Crystal; Theory; Remark; Harmonic free energy of adsorption at 10 Pa and 200 °C [eV]; Harmonic free energy of adsorption at 10 Pa and 300 °C [eV]; Harmonic free energy of adsorption at 10 Pa and 400 °C [eV]
SiF3CH3 adsorbed on Ru(0001); optB88-vdW//rev-vdW-DF2; the same calculation in rev-vdW-DF2 missed its lab check on binding energies; 0.73; 0.94; 1.16
HCl on the Al-terminated (100) surface of RuAl; optB88-vdW//rev-vdW-DF2; the same calculation in rev-vdW-DF2 missed its lab check on binding energies; 0.65; 0.85; 1.04
AlClI2(ads) on RhAl(110) with Al/Rh termination; RPBE//rev-vdW-DF2; "the same calculation in rev-vdW-DF2 missed its lab check on binding energies; a pose with a barely broken bond is lower; some starts fell apart, so it may be short-lived"; 0.02; 0.29; 0.55
AlH(CH3)2(ads) on CoAl(110) with Al/Co termination; r2SCAN+rVV10//rev-vdW-DF2; "the same calculation in rev-vdW-DF2 missed its lab check on binding energies; some starts fell apart, so it may be short-lived; the slab's lower magnetic state isn't used"; -1.59; -1.33; -1.08
CH4* on Al-terminated θ-CuAl2(001); r2SCAN+rVV10//rev-vdW-DF2; the same calculation in rev-vdW-DF2 missed its lab check on binding energies; 0.66; 0.81; 0.95
SiCl2F2 adsorption on Si-terminated MnP-type RhSi(011), axes ordered b < a < c; optB88-vdW//rev-vdW-DF2; the same calculation in rev-vdW-DF2 missed its lab check on binding energies; 0.72; 0.95; 1.19
Si3H8/C49-TiSi2(021) (Si-terminated, a < c < b); rev-vdW-DF2; "this method missed its lab check on binding energies; an adsorbate has partly split"; 0.34; 0.63; 0.91
AlF2I(ads) on IrAl(110) with Al/Ir termination; RPBE//rev-vdW-DF2; "the same calculation in rev-vdW-DF2 missed its lab check on binding energies; a pose with a barely broken bond is lower; some starts fell apart, so it may be short-lived"; -0.36; -0.09; 0.18